DFT results

Compound  Space group  System  Theory  Remark  Result
gallium arsenide  F-43m  Fe on Ga's site at the perfect screw dislocation, Burgers vector 1/2⟨110⟩, line along ⟨110⟩, core structure: glide set, reconstructed with a double period, one defect per 16.0 Å of line  r²SCAN  this method missed its lab check in Si  Eb to the dislocation (Eb > 0 attractive), EF − E_VBM = 0.14 eV 0.26 eV; Eb to the dislocation (Eb > 0 attractive), EF − E_VBM = 0.79 eV 0.49 eV
silicon carbide  P63mc  Ta on Si's site at the C core of the basal 90° Shockley partial, 4H polytype, Burgers vector 1/3⟨1-100⟩, line along ⟨11-20⟩, glide plane (0001), core structure: glide set, with the double-period reconstruction, one defect per 12.3 Å of line  dielectric-dependent r²SCAN hybrid on r²SCAN geometries  the same calculation in r2SCAN missed its lab check in Si  segregation energy from the bulk (charge state +1) to the dislocation core (charge state -1), Fermi level at mid-gap, sign chosen so that positive means attraction 1.17 eV
InP  F-43m  As on P's site at the In core of the 30° Shockley partial, Burgers vector 1/6⟨112⟩, line along ⟨110⟩, glide plane (111), core structure: glide set, with its core atoms paired along the line, one defect per 16.7 Å of line  r²SCAN  this method missed its lab check in Si  binding energy to the dislocation in charge state 0 (positive = attractive) 0.10 eV
zinc selenide  F-43m  In on Zn's site at the Zn core of the 30° Shockley partial, Burgers vector 1/6⟨112⟩, line along ⟨110⟩, glide plane (111), core structure: glide set, unreconstructed, one defect per 16.0 Å of line  HSE06 on r²SCAN geometries  the same calculation in r2SCAN missed its lab check in Si; only the best place tried, as it's hardly bound or is repelled; includes the potential of a charged line, which depends on the cell  segregation energy from the bulk (charge state +1) to the dislocation core (charge state -1), Fermi level at mid-gap, sign chosen so that positive means attraction -0.24 eV